Computed values

Crystal	Symmetry	Theory	Computed smallest valence-to-conduction band separation at the same k-point [eV]
K3BiSe3	R3m	PBE	1.52